DFT results

Q: What does DD-PBE0 on r2SCAN geometries give for an extra Tl atom in amorphous InGaZnO4 (charge +1, Fermi level at mid-gap, mean over cells' lowest sites) (remark: not checked against measurements; a learned potential made the glass; charge or spin leaves the guest in some cells; an electronic state is unsure)?
A: The solution energy with a gas-phase Tl atom as reference is -2.43 eV.

Q: What does PBE0-D3(BJ) on r2SCAN+rVV10 geometries give for one N2 molecule in a-AlN (guest in the most stable position of one cell, its centre 2.19 Å from the nearest atom of the empty glass, nearest guest–host pair N–N at 2.27 Å) (remark: not checked against measurements; a learned potential made the glass; for the intact gas, which may also react with the glass; the gas is partly an ion, which semilocal DFT favours)?
A: The ΔE$_{sol}$ (free gas → dissolved state, negative if exothermic) is 3.01 eV.

Q: What does r2SCAN+rVV10 give for one Kr atom in low-density SiO$_{2}$ glass (most favorable site in one cell, center to nearest glass atom 3.49 Å before insertion, shortest contact after insertion 3.51 Å for Kr–O) (remark: not checked against measurements; the glass is a bond-switching model)?
A: The ΔE$_{sol}$ (free gas → dissolved state, negative if exothermic) is -0.26 eV and the solution-energy zero-point correction ΔE$_{ZPE}$ is 0.00 eV.

Q: What does DD-PBE0 on r2SCAN geometries give for Cu interstitial in a-Nb$_{2}$O$_{5}$ (total charge +2, E$_{F}$ halfway between the band edges, sample mean over cells with the metal at each cell's lowest-energy site) (remark: not checked against measurements; a learned potential made the glass; the glass settled further in some cells)?
A: The solution energy with a gas-phase Cu atom as reference is -4.12 eV.